Simulation summary

wurtzite GaN (space group P6<sub>3</sub>mc, #186), pair made of a boron-on-gallium substitution and an indium-on-gallium substitution (BGa–InGa), charge +1, C1 symmetry, local vibrational mode: the 6th highest of 9, mostly of atoms other than the defect's B, in a phonon gap
functional: r²SCAN
remark: its lab check passed, but had no case like this
Δω<sub>harm</sub> (¹⁴N → ¹⁵N at an N site 1.51 Å from the defect B): -7.8 1/cm